Computed values

According to MACE-MPA-0+D3(BJ) (machine-learned potential), Mg3Cd2ZnO6 (space group P3m1) has a shear modulus (Hill average) of 25.79 GPa, a Young's modulus (Hill average) of 71.74 GPa, an elastic constant C11 of 149.2 GPa, an elastic constant C12 of 86.14 GPa, an elastic constant C13 of 86.57 GPa and an elastic constant C33 of 168.1 GPa.
According to PET-OMat-S (machine-learned potential), TiVO3 (space group Pm-3m) (remark: not the ground state) has a shear modulus (Hill average) of 56.14 GPa, a Young's modulus (Hill average) of 153.1 GPa, an elastic constant C11 of 283.0 GPa, an elastic constant C12 of 137.7 GPa, an elastic constant C44 of 47.22 GPa and a Poisson's ratio (Hill average) of 0.363.
At the PET-MAD-S 1.6 (machine-learned potential) level, La4Tl3 (space group R-3) shows a shear modulus (Hill average) of 14.58 GPa, a Young's modulus (Hill average) of 39.55 GPa, an elastic constant C11 of 70.18 GPa, an elastic constant C12 of 36.11 GPa, an elastic constant C13 of 32.74 GPa and an elastic constant C33 of 70.35 GPa.
At the MACE-MPA-0+D3(BJ) (machine-learned potential) level, Cd2Hg2STe3 (space group P3m1) shows a shear modulus (Hill average) of 11.52 GPa, a Young's modulus (Hill average) of 31.60 GPa, an elastic constant C11 of 59.84 GPa, an elastic constant C12 of 37.35 GPa, an elastic constant C13 of 27.35 GPa and an elastic constant C33 of 65.91 GPa.
At the EAM (force field) level, Pt5Ni4Ag (space group P4/mmm) shows a shear modulus (Hill average) of 53.51 GPa, a Young's modulus (Hill average) of 147.3 GPa, an elastic constant C11 of 296.9 GPa, an elastic constant C12 of 142.4 GPa, an elastic constant C13 of 176.7 GPa and an elastic constant C33 of 212.3 GPa.
According to PBEsol, BaMoS3 (space group Pm-3m) (remark: doubtful) has a shear modulus (Hill average) of 37.75 GPa, a Young's modulus (Hill average) of 100.3 GPa, an elastic constant C11 of 146.1 GPa, an elastic constant C12 of 73.58 GPa, a Poisson's ratio (Hill average) of 0.329 and a longitudinal speed of sound in a polycrystal of 5.378 km/s.
According to PET-OMat-S (machine-learned potential), Ce2MnIr2 (space group C2/m) has a shear modulus (Hill average) of 12.22 GPa, a Young's modulus (Hill average) of 35.23 GPa, a highest zone-centre vibration of the computed cell of 231.2 cm⁻¹, a Poisson's ratio (Hill average) of 0.442, a longitudinal speed of sound in a polycrystal of 3.177 km/s and a transverse speed of sound in a polycrystal of 1.027 km/s.
According to EAM (force field), Fe2Pd5 (space group C2/c) has a shear modulus (Hill average) of 50.70 GPa, a Young's modulus (Hill average) of 139.4 GPa, a Poisson's ratio (Hill average) of 0.375, a longitudinal speed of sound in a polycrystal of 4.819 km/s, a transverse speed of sound in a polycrystal of 2.154 km/s and an elastic Debye temperature of 300.4 K.
At the SevenNet-0 (machine-learned potential) level, Ir3Pt2Ag (space group Cm) shows a shear modulus (Hill average) of 54.80 GPa, a Young's modulus (Hill average) of 152.4 GPa, a Poisson's ratio (Hill average) of 0.391, a longitudinal speed of sound in a polycrystal of 3.992 km/s, a transverse speed of sound in a polycrystal of 1.690 km/s and an elastic Debye temperature of 228.2 K.
According to PET-OMat-S (machine-learned potential), Mg4ZrTaFe2Rh8 (space group I4/mmm) has a shear modulus (Hill average) of 71.50 GPa, a Young's modulus (Hill average) of 186.8 GPa, an elastic constant C11 of 233.4 GPa, an elastic constant C12 of 121.5 GPa, an elastic constant C13 of 124.9 GPa and an elastic constant C33 of 237.6 GPa.
According to PET-OMat-S (machine-learned potential), TaVGe (space group P-62m) has a shear modulus (Hill average) of 79.26 GPa, a Young's modulus (Hill average) of 209.1 GPa, an elastic constant C11 of 287.0 GPa, an elastic constant C12 of 128.9 GPa, an elastic constant C13 of 165.3 GPa and an elastic constant C33 of 238.5 GPa.
At the PET-OMAD-S (machine-learned potential) level, Zr2N2Te (space group P-3m1) shows a shear modulus (Hill average) of 70.67 GPa, a Young's modulus (Hill average) of 180.6 GPa, an energy relative to the P63/mmc structure of 11.27 meV/atom, a Poisson's ratio (Hill average) of 0.278, a longitudinal speed of sound in a polycrystal of 5.793 km/s and a transverse speed of sound in a polycrystal of 3.213 km/s.
At the SevenNet-0 (machine-learned potential) level, MgTi3Ni4 (space group R-3m) shows a shear modulus (Hill average) of 25.66 GPa, a Young's modulus (Hill average) of 72.53 GPa, an elastic constant C11 of 183.0 GPa, an elastic constant C12 of 126.6 GPa, an elastic constant C13 of 121.5 GPa and an elastic constant C33 of 154.9 GPa.
According to rev-vdW-DF2, Sr2MgCl6 (space group C2/m) has a shear modulus (Hill average) of 14.67 GPa, a Young's modulus (Hill average) of 37.58 GPa and a Poisson's ratio (Hill average) of 0.281.
At the MACE-MPA-0+D3(BJ) (machine-learned potential) level, SiS2 (space group P4_2/nmc) shows a shear modulus (Hill average) of 18.36 GPa, a Young's modulus (Hill average) of 46.48 GPa, an elastic constant C11 of 139.5 GPa, an elastic constant C12 of 7.86 GPa, an elastic constant C13 of 9.01 GPa and an elastic constant C33 of 31.97 GPa.
According to SevenNet-0 (machine-learned potential), Pt3Rh2Al (space group Cmmm) (cell parameters taken from Pt3Cu2Al) has a shear modulus (Hill average) of 46.43 GPa, a Young's modulus (Hill average) of 132.1 GPa, a Poisson's ratio (Hill average) of 0.422, a longitudinal speed of sound in a polycrystal of 4.633 km/s, a transverse speed of sound in a polycrystal of 1.698 km/s and an elastic Debye temperature of 237.8 K.